Simulation summary

Formula; Space group; System; Method; Remark; E_surf [J/m^2]
LiAlGeS4; I-4; (121) surface; r2SCAN; may be polar; 0.56
NdVGe3; P63/mmc; (21-30) surface; r2SCAN; -; 1.21
Ti3ZnN; Cmcm; (001) surface; r2SCAN; -; 2.15
alpha-MnTe; P6_3/mmc; (10-11) surface; r2SCAN; may be polar; 0.57
chalcopyrite LiInSe2; I-42d; (101) surface; r2SCAN+rVV10; -; 0.58
EuSnI4; P2_1; (101) surface; r2SCAN; -; 0.13
Ga2GeTe; I-42d; (211) surface; r2SCAN; -; 0.64
POBr3; Pnma; (010) surface; r2SCAN+rVV10; -; 0.11